Simulation summary

The reaction HfCl4 → HfCl3* + Cl* on clean a-Al2O3 surface (1.11 nm² cell) was studied in rev-vdW-DF2//r²SCAN+rVV10 (remark: not checked against measurements; one patch of a glass that a learned potential made), where its reaction energy from the separated reactants to the adsorbed products equals -2.87 eV.
The reaction H* + H* → H2(g) (recombinative desorption) at neighbouring atoms of two dimers in one row (Ge-H and Ge-H) on H-covered Si(001)-2×1, with its top layer of Ge (2.36 nm² cell) was studied in r²SCAN+rVV10, where its TS distance between the two H atoms that become bonded equals 0.79 Å, its R(Ge-H) in the transition-state geometry, shorter of the two bonds broken equals 2.34 Å, its transition-state interatomic distance of the Ge–H bond broken in the reaction, larger of two values equals 2.35 Å and its lower bound on ν‡ (imaginary mode, absolute value) equals 228 1/cm.
the SiH3⁺ + Hf(SiH3)3 + 2e⁻ fragmentation channel of gas-phase Hf(SiH3)4 under electron impact was studied in B2GP-PLYP-D3(BJ)//ωB97X-D3(BJ) (remark: not checked against measurements), where its thermochemical threshold at 0 K equals 10.60 eV.
Within rev-vdW-DF2//r²SCAN+rVV10, the reaction 1/2 Br2(g) → Br(surface) on Br adsorbed on clean Si(100)-p(2×2) with tilted dimers, 5.1 atoms/nm² (1.18 nm² cell) (remark: r2SCAN+rVV10 missed its lab check on metals) is found to have a coverage-averaged reaction energy, 0 → this coverage of -2.25 eV and an average reaction energy from 3.4 per nm² to this coverage of -2.22 eV.